Calculated properties

ZrTeSe in C2/m, No. 12 by r2SCAN+rVV10 → interband absorption onset energy 0.65 eV, plasmonic FOM (−Re ε/Im ε) at 633 nm 0.06, solar-weighted absorptance of an optically thick sample 58 %, T_lum (film thickness 10 nm) 47 %, hyperbolic spectral bandwidth Δ(ħω) 0.00 eV, mean ε2 over 800–2500 nm (interband only, no Drude term) 8.8
Sc4C7 in P21/c, No. 14 by r2SCAN → interband absorption onset energy 0.50 eV, solar-weighted absorptance of an optically thick sample 60 %, T_lum (film thickness 10 nm) 31 %, hyperbolic spectral bandwidth Δ(ħω) 0.00 eV, mean ε2 over 800–2500 nm (interband only, no Drude term) 6.4
PtTe in P42/mmc, No. 131 by r2SCAN+rVV10 → interband absorption onset energy 0.85 eV, solar-weighted absorptance of an optically thick sample 57 %, T_lum (film thickness 10 nm) 20 %, hyperbolic spectral bandwidth Δ(ħω) 0.00 eV, mean ε2 over 800–2500 nm (interband only, no Drude term) 3.0
Sc2CO in R-3m by r2SCAN → interband absorption onset energy 0.46 eV, solar-weighted absorptance of an optically thick sample 66 %, T_lum (film thickness 10 nm) 44 %, hyperbolic spectral bandwidth Δ(ħω) 0.00 eV, mean ε2 over 800–2500 nm (interband only, no Drude term) 6.8
YbH2P2O7 in C2/c, No. 15 by r2SCAN → interband absorption onset energy 2.48 eV, solar-weighted absorptance of an optically thick sample 93 %, T_lum (film thickness 10 nm) 93 %, hyperbolic spectral bandwidth Δ(ħω) 0.00 eV, mean ε2 over 800–2500 nm (interband only, no Drude term) 0.06
AuTe2Br in Cm, No. 8 by r2SCAN+rVV10 → interband absorption onset energy 0.54 eV, solar-weighted absorptance of an optically thick sample 53 %, T_lum (film thickness 10 nm) 29 %, hyperbolic spectral bandwidth Δ(ħω) 0.56 eV, mean ε2 over 800–2500 nm (interband only, no Drude term) 9.9
MgSn4Te5 in R-3m, No. 166 by r2SCAN+rVV10 → interband absorption onset energy 0.44 eV, plasmonic FOM (−Re ε/Im ε) at 633 nm 0.03, solar-weighted absorptance of an optically thick sample 37 %, T_lum (film thickness 10 nm) 11 %, hyperbolic spectral bandwidth Δ(ħω) 0.00 eV, mean ε2 over 800–2500 nm (interband only, no Drude term) 18
ZrTeS in C2/m, No. 12 by r2SCAN+rVV10 → interband absorption onset energy 0.64 eV, solar-weighted absorptance of an optically thick sample 60 %, T_lum (film thickness 10 nm) 41 %, hyperbolic spectral bandwidth Δ(ħω) 0.00 eV, mean ε2 over 800–2500 nm (interband only, no Drude term) 6.3
CaCuP in P63/mmc, No. 194 by r2SCAN → interband absorption onset energy 1.80 eV, solar-weighted absorptance of an optically thick sample 60 %, T_lum (film thickness 10 nm) 22 %, hyperbolic spectral bandwidth Δ(ħω) 0.00 eV, mean ε2 over 800–2500 nm (interband only, no Drude term) 0.02
CaB12 in Fm-3m, No. 225 by r2SCAN → interband absorption onset energy 0.64 eV, solar-weighted absorptance of an optically thick sample 59 %, T_lum (film thickness 10 nm) 40 %, mean ε2 over 800–2500 nm (interband only, no Drude term) 9.0
Ca2LaInTe4 in P2/m by r2SCAN+rVV10 → interband absorption onset energy 1.64 eV, solar-weighted absorptance of an optically thick sample 70 %, T_lum (film thickness 10 nm) 61 %, hyperbolic spectral bandwidth Δ(ħω) 0.00 eV, mean ε2 over 800–2500 nm (interband only, no Drude term) 0.26
Tl2Sn3Te4 in C2/m, No. 12 by r2SCAN+rVV10 → interband absorption onset energy 0.71 eV, solar-weighted absorptance of an optically thick sample 44 %, T_lum (film thickness 10 nm) 12 %, hyperbolic spectral bandwidth Δ(ħω) 0.00 eV, mean ε2 over 800–2500 nm (interband only, no Drude term) 13
Tl4TeSe4 in C2/m, No. 12 by r2SCAN+rVV10 → interband absorption onset energy 0.62 eV, solar-weighted absorptance of an optically thick sample 49 %, T_lum (film thickness 10 nm) 15 %, hyperbolic spectral bandwidth Δ(ħω) 0.00 eV, mean ε2 over 800–2500 nm (interband only, no Drude term) 5.0
BaPtP in P21/c, No. 14 by r2SCAN+rVV10 → interband absorption onset energy 0.46 eV, solar-weighted absorptance of an optically thick sample 57 %, T_lum (film thickness 10 nm) 38 %, hyperbolic spectral bandwidth Δ(ħω) 0.00 eV, mean ε2 over 800–2500 nm (interband only, no Drude term) 13
SrSn2 in P63mc, No. 186 by r2SCAN → interband absorption onset energy 0.33 eV, solar-weighted absorptance of an optically thick sample 54 %, T_lum (film thickness 10 nm) 19 %, hyperbolic spectral bandwidth Δ(ħω) 0.00 eV, mean ε2 over 800–2500 nm (interband only, no Drude term) 5.2
MoFeSi in F-43m, No. 216 by r2SCAN → interband absorption onset energy 0.66 eV, solar-weighted absorptance of an optically thick sample 42 %, T_lum (film thickness 10 nm) 13 %, mean ε2 over 800–2500 nm (interband only, no Drude term) 8.8